Calculated properties

Calculations on SrAs2O6 (space group C2/m) with DFT-r2SCAN yield a volume per atom of 13 Å^3/atom.
Calculations on LaCoSi3 (space group Fmm2) with MACE-MPA-0 (machine-learned potential) yield a volume per atom of 17 Å^3/atom.